Simulation summary

C atom in an interstitial site of the asymmetric 64° (8 -9 1 12)/(3 2 -5 -18) GB in hcp Ru, site ranked 32 of 106 from the most stable by a learned potential, 0.8 solute atoms per nm² by DFT-r2SCAN (remark: not checked against measurements) -> segregation energy E_seg, referenced to the lowest-energy site in bulk Ru (negative means segregation is favorable) -0.95 eV